Calculated properties

Task: estimate the DD-PBE0 on HSE06 geometries result for C incorporated on the O sublattice next to Zr incorporated on the Hf sublattice in monoclinic hafnium(IV) oxide in P2₁/c (charge +3, spin 1/2, on the O site with 3 Hf at a mean 2.08 Å, about C1 symmetry, nucleus: Hf with 6 O at 2.06 to 2.19 Å and 1 C at 2.31 Å, 2.31 Å from the atom with the most spin) (remark: the isotropic part lacks core polarization).
Answer: Hf-177 isotropic HFCC 17.3 MHz and dipolar ¹⁷⁷Hf hyperfine coupling constant T (A∥ = a_iso + 2T) 11.0 MHz